Computed values

When Sc<sub>Hf</sub>–W<sub>Hf</sub> in ordered Hf<sub>0.5</sub>Zr<sub>0.5</sub>O<sub>2</sub> (Pc) (an ordered alloy) is calculated with PBE0, the double donor level (2+/+) above E<sub>v</sub> is 0.84 eV, the donor level (+/0) above E<sub>v</sub> is 3.63 eV, the acceptor level (0/-) above E<sub>v</sub> is 4.03 eV and the double acceptor level (-/2-) above E<sub>v</sub> is 5.23 eV.

We ran r²SCAN with HSE06 band edges on Mg<sub>Al</sub> in BaAl<sub>4</sub>O<sub>7</sub> (Pnma) (site 8d at 0.16 0.0 0.8) (remark: further charges may be stable) and found that its number of unpaired spins in charge state 0 is 1 and its number of unpaired spins in charge state -1 is 0.00.

We ran r²SCAN+rVV10 with HSE06 band edges on O<sub>As</sub> in AgGa<sub>2</sub>AsSe<sub>2</sub> (I-4m2) (in the growth that favours it most) and found that its formation energy E<sub>f</sub> of the defect with charge +1 for a Fermi level at the top of the valence band is 1.62 eV, its formation energy E<sub>f</sub> of the defect with charge 0 for a Fermi level at the top of the valence band is 2.51 eV and its formation energy E<sub>f</sub> of the defect with charge -1 for a Fermi level at the top of the valence band is 2.79 eV.

When the (0001) hcp Ni surface (outermost layer Ni, subsurface Ni) is calculated with r2SCAN, the vertical relaxation of surface nickel (negative towards the centre of the slab) is -0.03 Å.